Calculated properties

A free-standing (111) nanofilm (thickness 0.8 nm) of Ni [Fm-3m] (4 atomic layers) was studied in RPBE on rescaled PBEsol geometries (remark: this method missed its lab check on elements' work functions), where its work function equals 4.85 eV.
A free-standing 1.8 nm thick (10-10) film of Ni2Al3 [P-3m1] (16 atomic layers, both faces Al-terminated) was studied in PBEsol on rescaled r2SCAN geometries (remark: this method missed its lab check on elements' work functions), where its work function equals 4.01 eV.
Within rev-vdW-DF2, an adlayer of CH2CHCH2 on Ir(100) (1.19 nm² cell) (remark: a forced packing, past saturation) is found to have a work function of the adsorbate-covered surface at 6.7 per nm² of 4.38 eV and a mean atoms-in-molecules (Bader) net charge per adsorbate at 6.7 per square nanometre of -0.19 e.